compound; method; remark; result
pseudomorphic Pd overlayer on Pt(110); r2SCAN+rVV10; "this method missed its lab check on wetting; the program warned about an electronic state; the slab's magnetism may be an artefact; this method wrongly makes the bulk metal magnetic"; "energy cost per atom of growing monolayer 2 from strain-free bulk metal 0.00 eV; energy cost per atom of growing monolayer 3 from strain-free bulk metal 0.02 eV"
pseudomorphic W on bare cubic TaN(100); rev-vdW-DF2; "the same calculation in r2SCAN+rVV10 missed its lab check on wetting; depends on the slab's thickness, as the crystal is unstable; includes a change of the substrate itself; a soft, vacancy-free slab, unlike the real crystal; the slab's layers can slide, which moves energies by 0.2 eV"; energy cost per atom of growing monolayer 2 from strain-free bulk metal -0.43 eV
pseudomorphic Rh overlayer on Mo(100); r2SCAN+rVV10; "this method missed its lab check on wetting; the slab's magnetism may be an artefact; a stack has a lower form in a 2×2 cell"; "energy cost per atom of growing monolayer 2 from strain-free bulk metal 0.40 eV; energy cost per atom of growing monolayer 3 from strain-free bulk metal 0.29 eV"
pseudomorphic Cu overlayer on Au(110); rev-vdW-DF2; "the same calculation in r2SCAN+rVV10 missed its lab check on wetting; two layers have merged into one denser, buckled layer; a form with a torn or sheared substrate is lower"; energy cost per atom of growing monolayer 2 from strain-free bulk metal 0.42 eV
pseudomorphic Os on bare cubic TaN(100); DFT-PBEsol; "the same calculation in r2SCAN+rVV10 missed its lab check on wetting; depends on the slab's thickness, as the crystal is unstable; a layer relaxed to another structure in this method; includes a change of the substrate itself; a form with a torn or sheared substrate is lower; a soft, vacancy-free slab, unlike the real crystal; the slab's layers can slide, which moves energies by 0.2 eV"; energy cost per atom of growing monolayer 2 from strain-free bulk metal 0.74 eV
pseudomorphic Ir on bare ZrN(100); r2SCAN+rVV10; "this method missed its lab check on wetting; a stack has a lower form in a 2×2 cell"; "energy cost per atom of growing monolayer 2 from strain-free bulk metal 0.67 eV; energy cost per atom of growing monolayer 3 from strain-free bulk metal -0.16 eV"
Au grown pseudomorphically on the clean TiN(100) surface; DFT-PBEsol; "the same calculation in r2SCAN+rVV10 missed its lab check on wetting; a layer relaxed to another structure in this method"; "energy cost per atom of growing monolayer 2 from strain-free bulk metal 0.18 eV; energy cost per atom of growing monolayer 3 from strain-free bulk metal -0.07 eV"
pseudomorphic Cu on Ni(110); DFT-PBEsol; the same calculation in r2SCAN+rVV10 missed its lab check on wetting; "energy cost per atom of growing monolayer 2 from strain-free bulk metal -0.03 eV; energy cost per atom of placing the first monolayer in the second layer, with the substrate's top layer above it 0.43 eV"
pseudomorphic Ru overlayer on clean cubic TaN(100); rev-vdW-DF2; "the same calculation in r2SCAN+rVV10 missed its lab check on wetting; depends on the slab's thickness, as the crystal is unstable; a layer relaxed to another structure in this method; includes a change of the substrate itself; a form with a torn or sheared substrate is lower; a soft, vacancy-free slab, unlike the real crystal; the slab's layers can slide, which moves energies by 0.2 eV"; energy cost per atom of growing monolayer 2 from strain-free bulk metal 0.67 eV